{"formula": "Ba2Ag4SbAs3", "sg": "P-4m2", "case": "neutral As vacancy (4-fold site), 30-atom cell, from the pure elements", "xc": "GGA-PBEsol", "formation energy [eV]": 0.5}
{"formula": "monoclinic lanthanum diarsenide (LaAs2)", "sg": "P21/c", "case": "(010) surface plane, 13.7 Å thin film", "xc": "GGA-PBEsol", "remark": "doubtful", "work function [eV]": 3.5}
{"formula": "hcp metallic silver", "sg": "P63/mmc", "case": "substitutional Mn atom, substitution level 1/36", "xc": "HSEsol", "remark": "doubtful", "net spin moment of the cell [μB]": 4.83}
{"formula": "orthorhombic K2Pd2CoS4(110) surface", "sg": "Fmmm", "case": "7.9 Å thin film", "xc": "r²SCAN", "remark": "doubtful", "density of states within about 0.2 eV of the Fermi level [states/eV per atom]": 0.465}